Compound, Method, Result
"hexagonal GaS(0001)/cubic BeS(110) interface, lattice match 2", r²SCAN+rVV10, work per unit area to separate the interface into two free surfaces 0.193 J/m^2; minimum distance across the interface d_min 3.46 Å; interface dipole -0.000963 eV
Fm-3m HfN(100) on Pm-3m TiTc(100), r²SCAN+rVV10, work per unit area to separate the interface into two free surfaces 6.25 J/m^2; minimum distance across the interface d_min 2.21 Å; CPD -1.86 eV
cubic KMgF₃(110)/orthorhombic Sr₃GeO(100) interface, r²SCAN+rVV10, work per unit area to separate the interface into two free surfaces 0.506 J/m^2; minimum distance across the interface d_min 2.55 Å; interface dipole -0.327 eV
tetragonal Ba₂Nb₅O₉(001)/fcc Au(100) interface, r²SCAN+rVV10, work per unit area to separate the interface into two free surfaces 1.67 J/m^2; minimum distance across the interface d_min 3.54 Å; CPD -3.03 eV